Simulation summary

[PBEsol] dilithium oxide in Fm-3m, no. 225, at 4 GPa: lowest optical phonon at the zone centre (negative if imaginary) = 487.9 cm⁻¹, mean lattice thermal conductivity at 300 K = 29.13 W/(m K), mean lattice thermal conductivity at 300 K with a single isotope of each element = 30.43 W/(m K)